First-principles data

* tetragonal CuIn2MnSe4 (space group I-42m, tetragonal): r2SCAN+rVV10 (remark: metallic, and in good metals electrons carry most of the heat) bulk over shear modulus 6.14, longitudinal sound speed 3.34 km/s, transverse sound speed 1.22 km/s, mean sound speed 1.39 km/s, Debye temperature 139 K, minimum lattice thermal conductivity 0.37 W/(m K)
* La2NiIr3Ge4 (space group P-4m2): DFT (r2SCAN) density 10.8 g/cm³
* orthorhombic EuFeKO3 (space group Cmcm, orthorhombic): r2SCAN+U site moments (Eu) 6.41 μB, site moments (Fe) -3.51 μB
* BaAgCmSe3 (space group Cmcm): r2SCAN+rVV10 shifted to the HSE06 gap computed onset above band gap 0.47 eV, onset of direct absorption at 10 per μm 3.13 eV, direct absorption at 589 nm 0.00 per μm, efficiency of an ideal solar cell 0.5 μm thick by direct absorption 8.5 %
* rhombohedral S3Se2Y6 (space group R-3m, rhombohedral): DFT (r2SCAN) bulk modulus 81 GPa
* orthorhombic CaGe2Pt (space group Cmcm, orthorhombic): DFT (r2SCAN) states at the Fermi level per eV per atom of its element (Ca 3d) 0.28, states at the Fermi level per eV per atom of its element (Pt 5d) 0.30, states at the Fermi level per eV per atom of its element (Ge 4s) 0.064, states at the Fermi level per eV per atom of its element (Ge 4p) 0.34
* tetragonal B2Ir5Sc2Zn (space group P4/mbm, tetragonal): DFT (r2SCAN) field gradient Vzz (Sc) -1.30 ×10²¹ V/m², field gradient's asymmetry (Sc) 0.30, quadrupole coupling size (Sc) 6.91 MHz, highest NQR line (Sc) 1.47 MHz, field gradient Vzz (Zn) 1.96 ×10²¹ V/m², field gradient's asymmetry (Zn) 0.00
* MAX-phase AlNTi2: DFT (r2SCAN) mean Bader charge (Ti) 1.37 e, mean Bader charge (Al) -0.85 e, mean Bader charge (N) -1.88 e
* PdPt7Bi2P2 (space group I4/mmm): DFT (r2SCAN) colour CIELAB (L*) 82, colour CIELAB (a*) 2, colour CIELAB (b*) 2, colour CIELAB (C*) 3
* tetragonal FeMn3N4 (space group I-42m, tetragonal): DFT (r2SCAN) elastic constant (C11) 197 GPa, elastic constant (C12) 137 GPa, elastic constant (C13) 129 GPa, elastic constant (C33) 204 GPa, elastic constant (C44) 67.9 GPa, elastic constant (C66) 73.4 GPa
* tetragonal AsBaFIr (space group P4/nmm, tetragonal): DFT (r2SCAN) (remark: metallic, and in good metals electrons carry most of the heat) bulk over shear modulus 1.82, longitudinal sound speed 4.17 km/s, transverse sound speed 2.35 km/s, mean sound speed 2.61 km/s, Debye temperature 285 K, minimum lattice thermal conductivity 0.66 W/(m K)
* Cs3TlO2 (space group Pmmn): r2SCAN+rVV10 electron mass within layers 0.68 m_e, electron density of states mass 3.0 m_e, effective density of conduction states at 300 K 1.3e+20 per cm³, distance to the next conduction band 0.00 eV, hole mass 3.0 m_e, hole mass within layers 2.8 m_e
* triclinic F3O2V2 (space group P-1, triclinic): hybrid DFT (HSE06) computed least direct gap 2.16 eV
* tetragonal CaPd2Sn2 (space group P4/nmm, tetragonal): DFT (r2SCAN) energy of formation -0.70 eV/atom
* rhombohedral Bi2CaInO6 (space group R3, rhombohedral): DFT (r2SCAN) elastic constant (C15) 1.6 GPa
* monoclinic BiFO2Zn (space group P21/m, monoclinic): hybrid DFT (HSE06) computed least direct gap 4.69 eV, computed band gap with spin-orbit coupling 4.23 eV, computed least direct gap with spin-orbit coupling 4.46 eV